Simulation summary

NbTiPb2O6 (P4/mmm, No. 123), under biaxial strain of -1% in the (001) plane
functional: DFT-r2SCAN
lowest zone-center optical phonon frequency (negative if imaginary): -36.35 cm^-1

ordered Ga0.5Al0.5Sb (P21/m, No. 11)
functional: DFT (LDA)
lowest zone-center optical phonon frequency (negative if imaginary): 31.24 cm^-1

VReS3Se (P3m1), on the lattice of WReS3Se
functional: r²SCAN+D3(BJ)
remark: doubtful: the cells may be in different spin or electronic states, so their differences needn't come from the stated change
lowest zone-center optical phonon frequency (negative if imaginary): 25.97 cm^-1

Zn3V (P63/mmc, No. 194)
functional: DFT-r2SCAN
magnetic moment per atom: 0.3 μ_B/atom